First-principles data

EuSi6 (Cmcm) by r2SCAN => magnetic moment per atom 1.0 Bohr magnetons per atom
neptunium tetrachloride (C2/m) by r²SCAN+rVV10 => magnetic moment per atom 0.6 Bohr magnetons per atom
cubic cesium manganese chloride by r²SCAN+U+rVV10 => magnetic moment per atom 0.0 Bohr magnetons per atom
C8H12Cl6N4O2Re (P2_1/c) by r²SCAN+rVV10 => magnetic moment per atom 0.1 Bohr magnetons per atom
Pu2CuLiS5 (Cmc2_1) by r2SCAN => magnetic moment per atom 0.0 Bohr magnetons per atom
Ce2Ge3O9 (P-1) by r²SCAN+U => magnetic moment per atom 0.1 Bohr magnetons per atom
Al3Mn4Hf2C3 (C2/c) by r2SCAN => magnetic moment per atom 0.0 Bohr magnetons per atom
Sc8Ga2Si (C2/m) by r2SCAN => magnetic moment per atom 0.2 Bohr magnetons per atom
RuLuSr2O6 (P2_1/c) by r2SCAN => magnetic moment per atom 0.0 Bohr magnetons per atom
CuHfF6 (Fm-3m) by r2SCAN => magnetic moment per atom 0.1 Bohr magnetons per atom
Cu2Pt5Ni2 (C2/m) by r2SCAN => magnetic moment per atom 0.4 Bohr magnetons per atom
GaIrMg2Sr (P4/mmm) by r2SCAN => magnetic moment per atom 0.1 Bohr magnetons per atom
La3Ce2NpN6 (C2/m) by r2SCAN => magnetic moment per atom 0.0 Bohr magnetons per atom
FeCrP2O8 (P2_1/m) by r²SCAN+U => magnetic moment per atom 0.0 Bohr magnetons per atom
TlPuS2O8 (C2/m) by r2SCAN => magnetic moment per atom 0.4 Bohr magnetons per atom
Mn17Y2C3 (R3) by r2SCAN => magnetic moment per atom 0.1 Bohr magnetons per atom
GdLa15O24 (C2) by r2SCAN => magnetic moment per atom 0.2 Bohr magnetons per atom
Pt2CeSrAs2 (P-3m1) by r2SCAN => magnetic moment per atom 0.1 Bohr magnetons per atom
WI2Cl2 (Cmmm) by r²SCAN+U+rVV10 => magnetic moment per atom 0.4 Bohr magnetons per atom
ZnIr5Fe4 (P4/mmm) by r2SCAN => magnetic moment per atom 0.0 Bohr magnetons per atom
Sr2CaGaO (P4/mmm) by r²SCAN+rVV10 => magnetic moment per atom 0.0 Bohr magnetons per atom
Ir3TiCa2 (P6_3/mmc) by r2SCAN => magnetic moment per atom 0.0 Bohr magnetons per atom
vanadium (Fd-3m) by r2SCAN => magnetic moment per atom 0.0 Bohr magnetons per atom
Na4IrO5 (P-1) by r2SCAN => magnetic moment per atom 0.0 Bohr magnetons per atom